DFT results

a-InGaZnO (In:Ga:Zn = 3:2:1), O atom (bonded to 2 In and 1 Ga; 3.28 Å from the defect) at interstitial H (charge -1; as a hydroxyl; nearest metals Ga at 2.5 Å, In at 2.7 Å, In at 2.9 Å, In at 2.9 Å and In at 3.0 Å) / r2SCAN meta-GGA (remark: not checked against measurements; a learned potential made the glass; it may ionize in a larger cell; metals trap two of the electrons, and in HSE06 such forms are almost never as stable as charge +1; includes a lasting rearrangement of the glass; without the cell's charged background, about 0.2 eV higher per unit of positive charge; with the core hole its sign may differ) / initial-state O 1s binding-energy shift (relative to its element's mean in the defect-free film): -0.35 eV / initial-state O 1s binding-energy shift (relative to the same atom without the defect): -0.27 eV
a-InGaZnO (In:Ga:Zn = 5:1:6), O atom (bonded to 1 In, 1 Ga and 2 Zn; 2.96 Å from the defect) at interstitial H (charge -1; as H on metal; nearest metals In at 1.8 Å, Ga at 2.2 Å, Zn at 2.6 Å, Zn at 2.7 Å and Ga at 2.9 Å) / r2SCAN meta-GGA (remark: not checked against measurements; a learned potential made the glass; usually not the lowest form at this charge; without the cell's charged background, about 0.2 eV higher per unit of positive charge; with the core hole its sign may differ) / initial-state O 1s binding-energy shift (relative to its element's mean in the defect-free film): 0.92 eV / initial-state O 1s binding-energy shift (relative to the same atom without the defect): 0.03 eV
a-InGaZnO (In:Ga:Zn = 4:1:1), O atom (bonded to 4 In; 3.70 Å from the defect) at interstitial H (charge -1; as a hydroxyl; nearest metals In at 2.5 Å, In at 2.7 Å, In at 2.8 Å, In at 3.2 Å and In at 3.3 Å) / r2SCAN meta-GGA (remark: not checked against measurements; a learned potential made the glass; metals trap two of the electrons, and in HSE06 such forms are almost never as stable as charge +1; includes a lasting rearrangement of the glass; without the cell's charged background, about 0.2 eV higher per unit of positive charge; with the core hole its sign may differ) / initial-state O 1s binding-energy shift (relative to its element's mean in the defect-free film): -0.20 eV / initial-state O 1s binding-energy shift (relative to the same atom without the defect): -0.14 eV
non-crystalline Ga-Zn oxide of metal composition Ga:Zn = 1:5, O atom (bonded to 4 Zn; 3.28 Å from the defect) at interstitial H (charge -1; as a hydroxyl; nearest metals Zn at 2.5 Å, Zn at 2.5 Å, Zn at 2.6 Å, Zn at 2.6 Å and Zn at 2.9 Å) / r2SCAN meta-GGA (remark: not checked against measurements; a learned potential made the glass; it may ionize in a larger cell; metals trap two of the electrons, and in HSE06 such forms are almost never as stable as charge +1; includes a lasting rearrangement of the glass; without the cell's charged background, about 0.2 eV higher per unit of positive charge; with the core hole its sign may differ) / initial-state O 1s binding-energy shift (relative to its element's mean in the defect-free film): 0.01 eV / initial-state O 1s binding-energy shift (relative to the same atom without the defect): 0.06 eV
non-crystalline In-Ga oxide of metal composition In:Ga = 1:5, O atom (bonded to 3 Ga; 3.04 Å from the defect) at an O vacancy holding one H (charge +1; as H on metal; the missing O was bonded to 3 Ga; nearest metals Ga at 1.9 Å, Ga at 2.1 Å, Ga at 2.4 Å, Ga at 3.4 Å and Ga at 3.6 Å) / r2SCAN meta-GGA (remark: not checked against measurements; a learned potential made the glass; includes a lasting rearrangement of the glass; without the cell's charged background, about 0.2 eV higher per unit of positive charge; with the core hole its sign may differ) / initial-state O 1s binding-energy shift (relative to its element's mean in the defect-free film): 0.46 eV / initial-state O 1s binding-energy shift (relative to the same atom without the defect): 0.11 eV
amorphous form of In2O3, O atom (bonded to 3 In; 3.97 Å from the defect) at interstitial H (charge +1; as a hydroxyl; nearest metals In at 2.6 Å, In at 2.6 Å, In at 2.6 Å, In at 2.7 Å and In at 2.8 Å) / r2SCAN meta-GGA (remark: not checked against measurements; a learned potential made the glass; without the cell's charged background, about 0.2 eV higher per unit of positive charge; with the core hole its sign may differ) / initial-state O 1s binding-energy shift (relative to its element's mean in the defect-free film): -0.17 eV / initial-state O 1s binding-energy shift (relative to the same atom without the defect): 0.11 eV
a-InGaZnO (In:Ga:Zn = 2:1:3), O atom (of a hydroxyl; neighbours Ga at 1.94 Å (which has 4 O), Zn at 2.03 Å (4 O), Zn at 2.28 Å (5 O); H at 0.986 Å; 0.99 Å from the defect) at interstitial H (charge -1; as a hydroxyl; nearest metals Zn at 2.4 Å, Ga at 2.4 Å, Zn at 2.4 Å, Zn at 2.7 Å and Ga at 3.1 Å) / r2SCAN meta-GGA (remark: not checked against measurements; a learned potential made the glass; it may ionize in a larger cell; metals trap two of the electrons, and in HSE06 such forms are almost never as stable as charge +1; without the cell's charged background, about 0.2 eV higher per unit of positive charge; with the core hole its sign may differ) / initial-state O 1s binding-energy shift (relative to its element's mean in the defect-free film): 1.10 eV / initial-state O 1s binding-energy shift (relative to the same atom without the defect): 1.09 eV
a-InGaZnO (In:Ga:Zn = 2:1:1), O atom (bonded to 3 In; 3.44 Å from the defect) at an O vacancy with one H 2.3 Å away (charge -1; as H on metal; the missing O was bonded to 1 In, 1 Ga and 1 Zn; the metals nearest to the vacant site are Ga at 1.6 Å, In at 1.8 Å, Zn at 2.6 Å, Zn at 2.9 Å and Ga at 3.4 Å) / r2SCAN meta-GGA (remark: not checked against measurements; a learned potential made the glass; metals trap two of the electrons, and in HSE06 such forms are almost never as stable as charge +1; without the cell's charged background, about 0.2 eV higher per unit of positive charge; with the core hole its sign may differ) / initial-state O 1s binding-energy shift (relative to its element's mean in the defect-free film): -0.67 eV / initial-state O 1s binding-energy shift (relative to the same atom without the defect): -0.15 eV